At the DFT-r2SCAN level, B10 Co1 Sr2 (Pbam) shows a per-atom electron population of the occupied Co(3d) states of 7.6, a cobalt 3d band centre (filled states only, Fermi level at zero) of -2.77 eV, a per-atom electron population of the occupied B(2p) states of 2.6 and a boron 2p band centre (filled states only, Fermi level at zero) of -4.22 eV.
At the r²SCAN+U level, Bi1 Ca1 Cr2 O6 (Pmn2_1) shows a per-atom electron population of the occupied O(2p) states of 5.0 and an oxygen 2p band centre (filled states only, Fermi level at zero) of -3.30 eV.
According to DFT-r2SCAN, Al3 Ti4 Zn1 (P4/mmm) has a per-atom electron population of the occupied Ti(3d) states of 3.0, a titanium 3d band centre (filled states only, Fermi level at zero) of -1.52 eV, a per-atom electron population of the occupied Zn(3d) states of 9.9, a zinc 3d band centre (filled states only, Fermi level at zero) of -7.31 eV, a per-atom electron population of the occupied Al(3p) states of 2.5 and an aluminum 3p band centre (filled states only, Fermi level at zero) of -3.07 eV.
At the DFT-r2SCAN level, Au1 Hf1 Mo1 Ti1 (P4mm) shows a per-atom electron population of the occupied Hf(5d) states of 3.0, a hafnium 5d band centre (filled states only, Fermi level at zero) of -2.32 eV, a per-atom electron population of the occupied Ti(3d) states of 2.8, a titanium 3d band centre (filled states only, Fermi level at zero) of -1.62 eV, a per-atom electron population of the occupied Mo(4d) states of 5.5 and a molybdenum 4d band centre (filled states only, Fermi level at zero) of -1.76 eV.
At the r²SCAN+U+rVV10 level, K2LiVBr6 (C2/m) shows a per-atom electron population of the occupied K(3p) states of 6.0, an occupied K 3p band center relative to the valence band maximum of -12.48 eV, a per-atom electron population of the occupied V(3d) states of 3.5, an occupied V 3d band center relative to the valence band maximum of -1.59 eV, a per-atom electron population of the occupied Br(4p) states of 5.6 and an occupied Br 4p band center relative to the valence band maximum of -1.73 eV.
At the DFT-r2SCAN level, Ga1 Pt7 (Fm-3m) shows a per-atom electron population of the occupied Pt(5d) states of 8.9, a platinum 5d band centre (filled states only, Fermi level at zero) of -3.48 eV, a per-atom electron population of the occupied Ga(4s) states of 1.3, a gallium 4s band centre (filled states only, Fermi level at zero) of -7.06 eV, a per-atom electron population of the occupied Ga(4p) states of 2.2 and a gallium 4p band centre (filled states only, Fermi level at zero) of -5.01 eV.
According to DFT-r2SCAN, Ge2 Li1 Sr1 (Pnma) has a per-atom electron population of the occupied Ge(4s) states of 1.5, a germanium 4s band centre (filled states only, Fermi level at zero) of -8.30 eV, a per-atom electron population of the occupied Ge(4p) states of 3.4 and a germanium 4p band centre (filled states only, Fermi level at zero) of -2.28 eV.
At the r²SCAN+rVV10 level, C18H20CoN4O6 (P-1) shows a per-atom electron population of the occupied N(2p) states of 3.6, an occupied N 2p band center relative to the valence band maximum of -6.35 eV, a per-atom electron population of the occupied H(1s) states of 0.6, an occupied H 1s band center relative to the valence band maximum of -7.12 eV, a per-atom electron population of the occupied Co(3d) states of 7.2 and an occupied Co 3d band center relative to the valence band maximum of -1.78 eV.
At the DFT-r2SCAN level, Ca2CuGe (P21/m) shows a per-atom electron population of the occupied Cu(3d) states of 9.8, a copper 3d band centre (filled states only, Fermi level at zero) of -2.99 eV, a per-atom electron population of the occupied Ge(4s) states of 1.7, a germanium 4s band centre (filled states only, Fermi level at zero) of -8.29 eV, a per-atom electron population of the occupied Ge(4p) states of 4.2 and a germanium 4p band centre (filled states only, Fermi level at zero) of -1.95 eV.
At the r²SCAN+rVV10 level, Al1 Bi2 La1 (P6/mmm) shows a per-atom electron population of the occupied La(5d) states of 2.1, a lanthanum 5d band centre (filled states only, Fermi level at zero) of -2.11 eV, a per-atom electron population of the occupied La(4f) states of 0.2, a lanthanum 4f band centre (filled states only, Fermi level at zero) of -1.24 eV, a per-atom electron population of the occupied Al(3p) states of 2.0 and a per-atom electron population of the occupied Bi(6s) states of 1.7.
At the DFT-r2SCAN level, Am1 Zn5 (P6/mmm) shows a per-atom electron population of the occupied Am(6d) states of 3.2, an americium 6d band centre (filled states only, Fermi level at zero) of -2.75 eV, a per-atom electron population of the occupied Am(5f) states of 6.8, an americium 5f band centre (filled states only, Fermi level at zero) of -0.60 eV, a per-atom electron population of the occupied Zn(3d) states of 10 and a zinc 3d band centre (filled states only, Fermi level at zero) of -7.63 eV.
At the r²SCAN+rVV10 level, C14H13BrCl2N2O2PtS (P-1) shows a per-atom electron population of the occupied Br(4p) states of 5.0, an occupied Br 4p band center relative to the valence band maximum of -2.58 eV, a per-atom electron population of the occupied Cl(3p) states of 5.5 and an occupied Cl 3p band center relative to the valence band maximum of -2.04 eV.
According to DFT-r2SCAN, Co2 Ir2 Rh1 (P-3m1) has a per-atom electron population of the occupied Co(3d) states of 7.7, a cobalt 3d band centre (filled states only, Fermi level at zero) of -2.73 eV, a per-atom electron population of the occupied Rh(4d) states of 8.1, a rhodium 4d band centre (filled states only, Fermi level at zero) of -3.26 eV, a per-atom electron population of the occupied Ir(5d) states of 7.9 and an iridium 5d band centre (filled states only, Fermi level at zero) of -3.75 eV.
At the DFT-r2SCAN level, Ag1 La3 Pt8 (R3m) shows a per-atom electron population of the occupied Ag(4d) states of 9.8 and a silver 4d band centre (filled states only, Fermi level at zero) of -4.44 eV.
At the DFT-r2SCAN level, La5 N1 O2 S4 (C2/m) shows a per-atom electron population of the occupied N(2p) states of 3.9, an occupied N 2p band center relative to the valence band maximum of -0.92 eV, a per-atom electron population of the occupied S(3p) states of 4.7 and an occupied S 3p band center relative to the valence band maximum of -2.15 eV.
At the r²SCAN+U level, V(SO4)F (P-1) shows a per-atom electron population of the occupied F(2p) states of 5.6 and an occupied F 2p band center relative to the valence band maximum of -5.23 eV.